Calculated properties

According to B2GP-PLYP-D3(BJ)//ωB97X-D3(BJ), vapor-phase CF3CH2OCF2CHF2 splitting into neutral CHF2CF2O and CF3CH2 fragments (parent molecule: 1,1,2,2-tetrafluoroethyl 2,2,2-trifluoroethyl ether) (remark: not checked against measurements) has a BDE at 0 K of 3.89 eV.

According to ωB97M-V//ωB97X-D3(BJ), the gas-phase dissociation Hf(OMe)4(PH3) → Hf(OMe)3(PH3) + OCH3 (remark: not checked against measurements) has a BDE at 0 K of 5.05 eV.

According to r²SCAN-D4//ωB97X-D3(BJ), the gas-phase dissociation MoCl(OEt) → Mo(OEt) + Cl (remark: not checked against measurements) has a BDE at 0 K of 4.32 eV.

According to PBE0-D3(BJ)//ωB97X-D3(BJ), the splitting of a free SiOCl2 molecule into neutral SiCl2 and O fragments (remark: not checked against measurements) has a BDE at 0 K of 5.33 eV.

At the ωB97M-V//ωB97X-D3(BJ) level, the gas-phase dissociation W(vinyl)F5 → WF5 + C2H3 (remark: not checked against measurements) shows a BDE at 0 K of 2.29 eV.

According to PBE0-D3(BJ)//ωB97X-D3(BJ), the gas-phase dissociation B(CH2Ph)Cl2 → B(CH2Ph)Cl + Cl (remark: not checked against measurements) has a BDE at 0 K of 5.14 eV.

At the ωB97M-V//ωB97X-D3(BJ) level, the gas-phase dissociation RhCp(C4H6) → Rh(C4H6) + Cp (ligand: butadiene) (remark: not checked against measurements) shows a BDE at 0 K of 4.26 eV.

At the PBE0-D3(BJ)//ωB97X-D3(BJ) level, the splitting of a free ZnCl(NC4H8) molecule into neutral Zn(NC4H8) and Cl fragments (ligand: pyrrolidino) (remark: not checked against measurements) shows a BDE at 0 K of 4.51 eV.

According to r²SCAN-D4//ωB97X-D3(BJ), the gas-phase dissociation Sn(NEtMe)2 → Sn(NEtMe) + NEtMe (remark: not checked against measurements) has a BDE at 0 K of 2.35 eV.

At the CCSD(T)//ωB97X-D3(BJ) level, the splitting of a free SbOF2 molecule into neutral SbF2 and O fragments (remark: not checked against measurements) shows a BDE at 0 K of 3.18 eV.

At the r²SCAN-D4//ωB97X-D3(BJ) level, the gas-phase dissociation ZnCl(OtBu) → ZnCl + OtBu (remark: not checked against measurements) shows a BDE at 0 K of 3.48 eV.

According to r²SCAN-D4//ωB97X-D3(BJ), the gas-phase dissociation SiI(NMe2) → SiI + NMe2 (remark: not checked against measurements) has a BDE at 0 K of 3.66 eV.

According to B2GP-PLYP-D3(BJ)//ωB97X-D3(BJ), the gas-phase dissociation Ti(MeCp)I3 → Ti(MeCp)I2 + I (remark: not checked against measurements) has a BDE at 0 K of 2.81 eV.

At the PBE0-D3(BJ)//ωB97X-D3(BJ) level, the splitting of a free FeH2(CO) molecule into neutral FeH(CO) and H fragments (remark: not checked against measurements; a ground state's spin is unsure) shows a BDE at 0 K of 1.68 eV.

According to B2GP-PLYP-D3(BJ)//ωB97X-D3(BJ), the splitting of a free SiOClBr molecule into neutral SiClBr and O fragments (remark: not checked against measurements) has a BDE at 0 K of 5.47 eV.

According to ωB97M-V//ωB97X-D3(BJ), the gas-phase dissociation Sc(MeCp)2 → Sc(MeCp) + MeCp (remark: not checked against measurements) has a BDE at 0 K of 4.49 eV.

According to B2GP-PLYP-D3(BJ)//ωB97X-D3(BJ), the gas-phase dissociation SiHEt → SiH + C2H5 (remark: not checked against measurements) has a BDE at 0 K of 2.83 eV.

At the B2GP-PLYP-D3(BJ)//ωB97X-D3(BJ) level, the gas-phase dissociation SbH2Et → SbHEt + H (remark: not checked against measurements) shows a BDE at 0 K of 2.73 eV.

At the r²SCAN-D4//ωB97X-D3(BJ) level, the splitting of a free NbO2Br molecule into neutral NbOBr and O fragments (remark: not checked against measurements) shows a BDE at 0 K of 6.83 eV.

At the r²SCAN-D4//ωB97X-D3(BJ) level, the gas-phase dissociation BCl3(py) → BCl2(py) + Cl (py: pyridine) (remark: not checked against measurements) shows a BDE at 0 K of 3.53 eV.

According to PBE0-D3(BJ)//ωB97X-D3(BJ), the gas-phase dissociation CuCp(N2) → Cu(N2) + Cp (remark: not checked against measurements; a ligand is only loosely held, with no true bond) has a BDE at 0 K of 3.30 eV.

According to PBE0-D3(BJ)//ωB97X-D3(BJ), the splitting of a free GeBr3I molecule into neutral GeBr2I and Br fragments (remark: not checked against measurements) has a BDE at 0 K of 2.97 eV.

According to CCSD(T)//ωB97X-D3(BJ), the splitting of a free BiOCl molecule into neutral BiO and Cl fragments (remark: not checked against measurements) has a BDE at 0 K of 2.82 eV.

At the B2GP-PLYP-D3(BJ)//ωB97X-D3(BJ) level, the gas-phase dissociation nPrCHO → CH2CHO + C2H5 (parent molecule: butanal) (remark: not checked against measurements) shows a BDE at 0 K of 3.41 eV.